Calculated properties

According to DFT (r2SCAN), orthorhombic Lu3Cu4Sn4 (Immm) has a formation energy of -0.47 eV per atom.
According to RPBE, the (0001) surface of Mn5Ge3 (P63/mcm) has an adsorption energy of whole H2 in RPBE of -0.27 eV.
According to r²SCAN+rVV10, for its lowest face, monoclinic MnTa4C2S4 (P2/m) has a surface energy of 0.91 J/m² and a work function of 3.75 eV.
According to DFT (r2SCAN), the (104) tetragonal Sc4Ir3Zn surface (I4/mmm) has a surface energy of 1.81 J/m².
According to DFT (r2SCAN), the (101) orthorhombic LuCoSn surface (Pnma) (remark: on (101), next to Co and Lu) has an energy of NH3's fragments side by side in r2SCAN of -2.73 eV.
According to r²SCAN+rVV10, the (111) triclinic Y12Sn5S28 surface (P1) has a surface energy of 0.67 J/m².
At the r²SCAN+D4 level, monoclinic GeSiSe3 (C2/m) shows a formation energy of -0.34 eV per atom.
According to hybrid DFT (HSE06), tetragonal Sr2HfO4 (P42/ncm) has a volume of 15.2 Å³ per atom.
According to DFT (r2SCAN), the (210) surface of ScNi27Si26 (Pm-3m) (no spin) (remark: perhaps lowered by a distortion) has a surface energy of 0.74 J/m².
At the r²SCAN+D4 level, Hf2PSe2 (R-3m) shows an exfoliation energy of 15.8 meV/Å².
According to DFT (r2SCAN), the (105) surface of Mg4Ag5Cd (P4/mmm) has a surface energy of 0.93 J/m².
At the G0W0 from r²SCAN level, tetragonal ZnCN2 (I-42d) (start: r²SCAN) shows a least direct gap by G0W0 from r2SCAN of 6.00 eV and an excess of the least direct gap over the band gap by G0W0 from r2SCAN of 0.38 eV.
At the DFT (r2SCAN) level, Mn3Fe (Immm) shows a density of 7.28 g/cm³, an energy above competing phases of 47 meV/atom, a cohesive energy of 3.54 eV/atom and a states at Fermi level of 0.75 per eV per atom.
At the DFT (r2SCAN) level, the (10-11) rhombohedral La3Au4 surface (R-3) shows a surface energy of 0.99 J/m².
According to DFT (r2SCAN), the (010) orthorhombic Hf5B6 surface (Cmmm) has a surface energy of 1.98 J/m².
At the DFT (PBEsol) level, the (110) tetragonal V5Si3 surface shows a surface energy of 2.87 J/m².